Simulation summary

Task: estimate the Stillinger-Weber (force field) result for CdHg2SSe2 (Imm2).
Answer: lowest ω_opt(Γ) (< 0 if imaginary) 59.28 1/cm